Relaxed structures from a DFT study of Ga on As's site next to interstitial H in GaAs (F-43m)

They can include metastable forms and reference structures, such as a clean host or a free molecule. Learned potentials proposed many of the starting structures, and made any amorphous part.

A periodic cell (As127Ga129H, net moment 1 μB), relaxed in r2SCAN:
257
Lattice="-11.3358 11.3358 11.3358 11.3358 -11.3358 11.3358 11.3358 11.3358 -11.3358" pbc="T T T"
Ga 11.331 11.33 -11.327
As 12.752 9.914 -9.913
Ga 11.337 8.499 -8.498
Ga 8.5 11.336 -8.498
As 7.093 7.089 -7.09
As 12.753 7.082 -7.082
As 9.922 9.92 -7.085
As 7.084 12.755 -7.083
Ga 5.684 5.679 -5.662
Ga 11.335 5.667 -5.664
Ga 17.004 5.664 -5.664
Ga 8.507 8.507 -5.668
Ga 5.671 11.34 -5.666
As 7.093 4.254 -4.25
As 9.919 7.086 -4.25
As 7.107 9.941 -4.253
As 18.421 4.248 -4.247
As 4.301 7.129 -4.25
As 4.251 12.753 -4.249
Ga 11.335 2.832 -2.833
Ga 17.004 2.83 -2.83
Ga 5.661 2.868 -2.822
Ga 8.504 5.673 -2.829
Ga 14.171 5.662 -2.838
Ga 5.701 8.532 -2.832
Ga 11.336 8.503 -2.835
Ga 2.838 11.335 -2.83
Ga 8.515 11.35 -2.835
Ga 5.669 14.17 -2.833
Ga 2.835 17.004 -2.833
As 7.076 1.423 -1.421
As 12.753 1.416 -1.416
As 18.417 1.411 -1.412
As 9.918 4.248 -1.416
As 4.247 4.285 -1.413
As 15.587 4.25 -1.416
As 1.44 7.114 -1.388
As 7.089 7.09 -1.412
As 12.75 7.073 -1.428
As 4.256 9.922 -1.412
As 9.919 9.921 -1.418
As 1.417 12.752 -1.416
As 7.087 12.755 -1.416
As 4.251 15.586 -1.416
As 1.419 18.421 -1.416
Ga 5.662 0.005 -0.001
Ga 11.333 0.001 0
Ga 17 -0.002 0.001
Ga 2.823 2.844 -0.021
Ga 8.497 2.835 0
Ga 14.17 2.834 0
Ga 19.812 2.836 0.025
Ga 5.673 5.672 0.009
Ga 11.335 5.664 0
Ga 16.998 5.668 0.007
Ga 2.832 8.527 0.025
Ga 8.505 8.504 0.002
Ga 14.17 8.483 -0.018
Ga 0 11.341 0.007
Ga 5.669 11.339 0.001
Ga 2.833 14.169 0
Ga 0.003 17.004 0
As 7.083 -1.415 1.417
As 12.754 -1.415 1.417
As 18.42 -1.417 1.418
As 4.242 1.425 1.407
As 9.917 1.417 1.417
As 15.585 1.418 1.418
As 21.248 1.415 1.422
As 12.752 4.25 1.418
As 1.414 4.253 1.412
As 7.089 4.251 1.423
As 18.402 4.253 1.435
As -1.415 7.082 1.413
As 4.252 7.091 1.422
As 9.918 7.08 1.416
As 15.582 7.085 1.42
As 1.415 9.937 1.435
As 7.084 9.919 1.418
As 12.746 9.888 1.386
As -1.417 12.757 1.42
As 4.249 12.754 1.418
As 1.418 15.587 1.418
As 7.082 15.585 1.417
As -1.413 18.421 1.416
Ga 5.667 -2.833 2.834
Ga 11.34 -2.832 2.834
Ga 17.004 -2.831 2.835
Ga 2.833 0.004 2.829
Ga 8.501 0 2.834
Ga 14.171 0.004 2.834
Ga -0.001 2.835 2.829
Ga 5.664 2.834 2.829
Ga 11.335 2.834 2.835
Ga 16.993 2.835 2.845
Ga -2.833 5.669 2.832
Ga 2.832 5.668 2.829
Ga 8.504 5.666 2.838
Ga 14.167 5.667 2.836
Ga -0.001 8.5 2.832
Ga 5.668 8.503 2.838
Ga 11.333 8.494 2.832
Ga -2.83 11.331 2.834
Ga 2.833 11.346 2.845
Ga 8.499 11.335 2.835
Ga 0 14.172 2.836
Ga 5.664 14.168 2.834
Ga -2.827 17.006 2.832
Ga 2.834 17.004 2.835
As 4.25 -1.415 4.249
As 15.589 -1.41 4.249
As 1.417 1.419 4.248
As 7.082 1.418 4.249
As -1.417 4.252 4.248
As 4.249 4.25 4.248
As 1.416 7.084 4.248
As 9.914 9.91 4.246
As -4.246 12.75 4.249
As 7.078 12.75 4.249
As 7.086 -4.254 4.254
As 12.763 -4.254 4.263
As 9.921 -1.419 4.255
As 12.752 1.417 4.252
As 9.921 4.25 4.254
As 15.58 4.252 4.258
As -4.249 7.083 4.252
As 7.083 7.081 4.251
As 12.751 7.084 4.253
As -1.415 9.916 4.252
As 4.248 9.919 4.253
As 1.415 12.759 4.258
As -1.416 15.588 4.253
As 4.251 15.587 4.252
Ga 11.251 -5.584 5.659
Ga 2.834 -2.834 5.667
Ga 8.477 -2.81 5.667
Ga 14.184 -2.827 5.675
Ga 0.002 0.003 5.666
Ga 5.658 0.01 5.666
Ga 11.339 -0.001 5.672
Ga -2.833 2.837 5.666
Ga 2.83 2.838 5.665
Ga 8.501 2.833 5.668
Ga 14.168 2.833 5.671
Ga -5.667 5.668 5.669
Ga -0.003 5.67 5.665
Ga 5.665 5.665 5.666
Ga 11.336 5.668 5.672
Ga -2.836 8.503 5.667
Ga 2.83 8.5 5.666
Ga 8.497 8.497 5.668
Ga 14.17 8.499 5.668
Ga -5.669 11.336 5.67
Ga 0 11.335 5.669
Ga 5.663 11.332 5.67
Ga 11.325 11.319 5.674
Ga -2.831 14.169 5.668
Ga 2.834 14.171 5.671
Ga 8.494 14.155 5.675
As 4.25 -4.252 7.083
As 9.878 -4.21 7.124
As 1.417 -1.416 7.084
As 7.069 -1.402 7.091
As 12.755 -1.418 7.089
As -1.409 1.426 7.083
As 4.244 1.423 7.086
As 9.92 1.417 7.083
As -4.25 4.251 7.086
As 1.413 4.254 7.083
As 7.084 4.25 7.084
As 12.755 4.252 7.086
As -7.084 7.085 7.086
As -1.419 7.087 7.085
As 4.241 7.076 7.083
As 9.917 7.084 7.086
As -4.253 9.92 7.086
As 1.416 9.918 7.086
As 7.062 9.897 7.083
As 12.749 9.911 7.086
As 9.874 12.702 7.086
As -7.088 12.756 7.105
As -1.417 12.751 7.086
As 4.25 12.752 7.087
As 1.416 15.584 7.086
Ga 12.599 -6.932 7.322
Ga 8.491 -5.681 8.529
Ga 14.195 -5.596 8.474
Ga 5.664 -2.836 8.503
Ga 11.348 -2.824 8.529
Ga 2.832 0 8.501
Ga 8.504 0.003 8.503
Ga 0.002 2.839 8.502
Ga 5.667 2.835 8.501
Ga 11.342 2.832 8.498
Ga -2.835 5.67 8.502
Ga 2.828 5.665 8.502
Ga 8.5 5.667 8.501
Ga -5.673 8.506 8.504
Ga -0.002 8.503 8.502
Ga 5.653 8.488 8.501
Ga 11.33 8.499 8.507
Ga -2.839 11.34 8.504
Ga 2.833 11.334 8.502
Ga 8.471 11.302 8.503
As 12.718 -9.916 9.923
As 9.89 -7.109 9.948
As 7.075 -4.249 9.927
As 4.249 -1.419 9.915
As 9.916 -1.408 9.927
As 1.416 1.418 9.918
As 7.087 1.419 9.915
As -1.418 4.253 9.92
As 4.249 4.251 9.918
As 9.93 4.253 9.908
As -4.252 7.087 9.92
As 1.415 7.085 9.92
As 7.082 7.084 9.918
As -7.091 9.927 9.915
As -1.42 9.92 9.92
As 4.248 9.916 9.919
As 9.913 9.914 9.924
Ga 11.336 -5.669 11.321
Ga 8.502 -2.835 11.338
Ga -0.002 0 11.333
Ga 5.673 -0.005 11.327
Ga -2.834 2.835 11.336
Ga 2.839 2.829 11.333
Ga 8.52 2.833 11.318
Ga -5.67 5.67 11.336
Ga 0 5.668 11.336
Ga 5.667 5.669 11.333
Ga -8.503 8.506 11.336
Ga -2.835 8.502 11.339
Ga 2.833 8.501 11.336
Ga 8.5 8.498 11.338
As 4.259 1.408 12.744
As 1.42 4.247 12.75
As 7.115 4.257 12.722
As 7.085 -1.418 12.753
As -1.419 1.417 12.754
As -7.086 7.086 12.753
As -1.414 7.082 12.759
As 4.25 7.086 12.754
Ga 2.841 -0.054 14.119
Ga 5.721 2.826 14.119
Ga 5.672 -2.838 14.17
Ga 0.007 2.831 14.166
Ga -2.836 5.664 14.17
Ga 2.836 5.66 14.166
As 1.412 1.336 15.52
As 4.331 4.256 15.52
As 4.254 -1.423 15.585
As -1.414 4.24 15.598
Ga 2.993 2.674 16.782
H 1.891 3.777 17.251
Ga 2.799 0.006 19.849
Ga -0.073 2.809 19.81

A periodic cell (As127Ga129H, charge -1), relaxed in r2SCAN:
257
Lattice="-11.3358 11.3358 11.3358 11.3358 -11.3358 11.3358 11.3358 11.3358 -11.3358" pbc="T T T"
Ga 11.337 8.503 -8.506
Ga 8.502 11.337 -8.504
As 7.096 7.094 -7.084
As 12.751 7.084 -7.086
As 9.923 9.923 -7.087
As 7.084 12.752 -7.085
Ga 16.998 5.67 -5.664
Ga 8.508 8.507 -5.67
Ga 14.165 8.502 -5.667
Ga 5.668 11.333 -5.668
As 9.919 7.085 -4.251
As 15.582 7.085 -4.251
As 7.082 15.587 -4.252
As 7.083 4.253 -4.248
As 4.252 7.079 -4.249
As 7.086 9.918 -4.25
As 4.252 12.752 -4.249
Ga 5.705 2.825 -2.796
Ga 17.001 2.836 -2.829
Ga 8.501 5.665 -2.836
Ga 14.166 5.657 -2.844
Ga 5.666 8.498 -2.836
Ga 11.335 8.499 -2.833
Ga 2.834 11.333 -2.833
Ga 8.503 11.332 -2.833
Ga 5.668 14.17 -2.834
Ga 2.836 17.01 -2.836
As 7.115 1.413 -1.386
As 12.752 1.418 -1.416
As 18.403 1.419 -1.399
As 9.919 4.249 -1.415
As 4.254 4.253 -1.418
As 15.584 4.251 -1.415
As 1.417 7.094 -1.405
As 7.085 7.084 -1.416
As 12.751 7.066 -1.433
As 4.251 9.918 -1.416
As 9.919 9.918 -1.415
As 1.416 12.752 -1.417
As 7.082 12.751 -1.419
As 4.249 15.587 -1.419
As 1.418 18.409 -1.404
Ga 5.667 -0.002 0
Ga 11.339 -0.002 0.003
Ga 16.994 0.003 0.011
Ga 2.831 2.833 -0.01
Ga 8.521 2.831 0.02
Ga 14.167 2.836 0.003
Ga 5.665 5.665 0
Ga 11.334 5.667 0
Ga 2.831 8.507 0.007
Ga 8.503 8.498 0.002
Ga 14.165 8.479 -0.018
Ga -0.003 11.337 0.001
Ga 5.668 11.332 0.002
Ga 2.834 14.169 0
Ga 8.501 14.16 0
Ga 0.002 16.998 0.006
Ga 5.667 17.002 -0.002
As 7.083 -1.414 1.42
As 12.754 -1.419 1.42
As 18.419 -1.417 1.418
As 4.248 1.418 1.413
As 9.934 1.415 1.433
As 15.579 1.419 1.426
As 1.416 4.25 1.413
As 7.086 4.249 1.418
As 12.753 4.255 1.42
As -1.419 7.085 1.418
As 4.25 7.085 1.418
As 9.921 7.085 1.42
As 1.414 9.923 1.422
As 7.086 9.918 1.418
As 12.779 9.887 1.395
As 9.912 12.723 1.411
As 4.251 12.752 1.416
As 1.417 15.581 1.422
As -1.417 18.421 1.416
Ga 5.652 -2.818 2.835
Ga 2.828 0.005 2.829
Ga 8.504 -0.002 2.838
Ga 14.169 -0.002 2.84
Ga 0 2.833 2.83
Ga 5.666 2.831 2.831
Ga 11.345 2.837 2.844
Ga 17.002 2.837 2.837
Ga -2.829 5.662 2.837
Ga 2.831 5.666 2.831
Ga 8.501 5.667 2.833
Ga 14.168 5.678 2.837
Ga -0.004 8.503 2.836
Ga 5.668 8.499 2.834
Ga 11.335 8.517 2.834
Ga 2.833 11.337 2.835
Ga -0.004 14.168 2.835
Ga 5.669 14.168 2.835
Ga 2.834 17.001 2.836
Ga 8.504 11.312 2.864
As 1.413 1.417 4.25
As 4.243 4.242 4.249
As 1.415 7.084 4.25
As 4.251 9.919 4.25
As 1.415 12.753 4.248
As 7.057 -4.222 4.258
As 4.239 -1.407 4.253
As 9.921 -1.419 4.253
As 15.587 -1.421 4.253
As 7.085 1.417 4.251
As 12.759 1.417 4.258
As -1.413 4.246 4.252
As 9.922 4.255 4.252
As 15.586 4.255 4.253
As -4.239 7.073 4.253
As 7.068 7.066 4.25
As 12.754 7.096 4.253
As -1.422 9.919 4.251
As 9.896 9.887 4.278
As 7.081 12.751 4.254
As -1.422 15.585 4.251
As 4.251 15.585 4.252
Ga 8.505 -2.835 5.673
Ga 14.172 -2.843 5.67
Ga 0 0.001 5.668
Ga 5.669 0.001 5.669
Ga 11.341 -0.002 5.668
Ga -2.835 2.833 5.669
Ga 2.831 2.828 5.668
Ga 8.504 2.836 5.666
Ga 14.173 2.838 5.672
Ga -5.671 5.674 5.671
Ga 0.001 5.666 5.669
Ga 5.657 5.657 5.665
Ga 11.338 5.678 5.667
Ga -2.834 8.498 5.672
Ga 2.834 8.502 5.664
Ga 8.483 8.479 5.664
Ga -0.005 11.34 5.663
Ga 5.669 11.331 5.673
Ga 11.308 11.362 5.655
Ga -2.845 14.168 5.666
Ga 2.834 14.164 5.666
Ga 8.496 14.162 5.681
Ga -0.003 17.002 5.665
As 7.079 -7.081 7.088
As 12.778 -7.088 7.089
As 9.923 -4.257 7.085
As 1.415 -1.417 7.086
As 7.087 -1.416 7.085
As 12.754 -1.421 7.086
As -1.418 1.416 7.086
As 4.252 1.416 7.086
As 9.927 1.419 7.078
As 1.417 4.249 7.086
As 7.086 4.251 7.082
As 12.754 4.255 7.085
As -1.415 7.083 7.086
As 4.25 7.085 7.081
As 9.918 7.085 7.091
As -4.249 9.916 7.084
As 1.418 9.929 7.074
As 7.083 9.914 7.089
As 12.725 9.915 7.093
As 9.889 12.743 7.109
As -7.026 12.757 7.145
As -1.422 12.754 7.083
As 4.251 12.752 7.087
As 1.414 15.578 7.077
Ga 8.503 -5.669 8.506
Ga 14.156 -5.664 8.507
Ga 5.667 -2.834 8.502
Ga 11.335 -2.837 8.505
Ga 2.838 -0.005 8.504
Ga 8.512 0.003 8.493
Ga 0 2.832 8.503
Ga 5.672 2.836 8.5
Ga 11.338 2.837 8.501
Ga -2.837 5.666 8.502
Ga 2.837 5.67 8.497
Ga 8.505 5.668 8.502
Ga -5.669 8.503 8.501
Ga 0 8.518 8.487
Ga 5.667 8.502 8.502
Ga 11.35 8.495 8.511
Ga -2.835 11.334 8.502
Ga 2.834 11.337 8.503
Ga 8.482 11.345 8.518
Ga -0.004 14.167 8.501
As 9.92 -7.087 9.919
As 7.084 -4.251 9.92
As 4.254 -1.422 9.918
As 9.919 -1.417 9.918
As 1.419 1.415 9.916
As 7.102 1.419 9.902
As 9.92 4.25 9.921
As -1.419 4.251 9.918
As 4.254 4.255 9.913
As -4.252 7.085 9.919
As 1.423 7.113 9.892
As 7.085 7.085 9.919
As -7.086 9.916 9.922
As -1.415 9.921 9.918
As 4.25 9.919 9.922
As 9.916 9.918 9.916
Ga 8.501 -8.5 11.336
Ga 5.667 -5.668 11.34
Ga 11.332 -5.667 11.335
Ga 8.499 -2.831 11.339
Ga 0.029 -0.024 11.338
Ga 5.683 0.009 11.317
Ga 2.846 2.826 11.33
Ga 8.501 2.835 11.336
Ga 0 5.71 11.292
Ga 5.671 5.667 11.338
Ga -8.499 8.498 11.337
Ga -2.836 8.507 11.334
Ga 2.838 8.501 11.34
Ga 8.504 8.505 11.334
As 9.92 -9.92 12.75
As 4.274 1.407 12.723
As 1.419 4.309 12.684
As -1.423 7.091 12.748
As -9.92 9.919 12.748
As 7.086 -7.086 12.755
As 4.256 -4.251 12.753
As 7.081 -1.418 12.751
As 9.915 1.416 12.754
As 7.084 4.249 12.755
As -4.253 4.251 12.751
As -7.085 7.083 12.756
As 4.25 7.079 12.757
Ga -0.152 3.01 14.019
Ga 2.821 0.026 14.142
Ga 5.676 -2.841 14.185
Ga 8.491 0.002 14.172
Ga 5.65 2.837 14.17
Ga -2.879 5.71 14.171
Ga 2.841 5.653 14.184
Ga 8.501 5.669 14.167
Ga 0 8.497 14.171
Ga 5.67 8.499 14.17
H 0.953 2.618 15.124
As 4.258 -1.421 15.56
As 7.074 1.416 15.588
As 4.255 4.248 15.613
As -1.486 4.309 15.59
As 1.416 7.079 15.586
Ga 1.585 1.226 15.756
Ga 2.832 -2.805 17.003
Ga 5.653 -0.007 17.007
Ga 2.863 2.772 17.033
Ga 0.013 5.653 17.011
Ga 5.673 5.672 16.99
As 4.246 -4.242 18.417
Ga 2.836 -0.007 19.824
Ga 0 2.837 19.82
As 1.417 1.416 21.244
Ga 0.001 0.002 22.661
